DFT results

Crystal	Symmetry	Method	Bulk modulus [GPa]
ordered Hf$_{0.25}$Ti$_{0.75}$Ir	Imm2	DFT-PBEsol	236
ordered PbSe$_{0.5}$S$_{0.25}$Te$_{0.25}$	Cm	DFT (LDA)	57
Ag1 Li1 Mg1 Se3 Si1 Te1	P1	MACE-MPA-0 (machine-learned potential)	35
W$_{2}$BaO$_{6}$	C2/m	HISS+SOC	112
LuBiO2I2	P4mm	SevenNet-l3i5+D3(BJ) (machine-learned potential)	36
ordered Mg$_{0.5}$Cd$_{0.5}$Al$_{2}$O$_{4}$	F-43m	PET-MAD-S 1.6 (machine-learned potential)	188
Ta3W2Ti	P4/mmm	EAM (force field)	200
Ti$_{3}$NbTa$_{2}$C$_{3}$	P3m1	PET-OMat-S (machine-learned potential)	176
ordered Na$_{0.5}$Li$_{0.5}$NiO$_{2}$	P-1	PET-OMat-S (machine-learned potential)	109
In$_{5}$NP$_{3}$As	R3m	DFT-PBEsol	69
TiHfZr2	Cmmm	DFT-PBEsol	102
Zn$_{2}$MgSSe$_{2}$	Cmc2$_{1}$	PET-OMat-S+D3(BJ) (machine-learned potential)	61
thortveitite-type indium disilicate	-	PET-OMAD-S (machine-learned potential)	158
HgNa$_{2}$K$_{2}$As$_{2}$	R-3m	DFT-PBEsol	18
AlIn$_{2}$PTe$_{3}$	Cm	DFT-PBEsol	38
Ga$_{2}$MnS$_{2}$Se$_{2}$	P1	DFT-PBEsol	40
PdAuCuSn2	P3m1	PET-MAD-S 1.6 (machine-learned potential)	95
CuVAs	P4/nmm	DFT-PBEsol	144
Zn$_{2}$AgSc	F-43m	DFT-HSE06	86
Ga$_{3}$InAs$_{3}$N	Pm	PET-OMAD-S (machine-learned potential)	75
NbTi$_{3}$C$_{2}$	R-3m	MACE-MPA-0 (machine-learned potential)	158
Cu$_{2}$Si	Fm-3m	PET-OMat-S (machine-learned potential)	115
Cu5PdSn2	I4/mmm	DFT-PBEsol	139
ordered Lu$_{2}$CS$_{0.5}$Se$_{0.5}$	P-6m2	DFT-PBEsol	115
Al$_{3}$NiCoRu	P3m1	PET-OMat-S (machine-learned potential)	178
WMoO$_{5}$	I4mm	DFT-HSE06	166
WRu3	I4/mmm	DFT-HSE06	351
Cu$_{4}$YLi	F-43m	DFT-HSE06	79
Cu$_{2}$AuAgSr$_{2}$Si$_{4}$	C222	HSE12s	82
GaZn$_{2}$AuGd	I-4m2	DFT-r2SCAN	94
W$_{2}$TaN$_{3}$	P4/mmm	DFT-PBEsol	348
Mg2SeTe	R-3m	DFT-PBEsol	57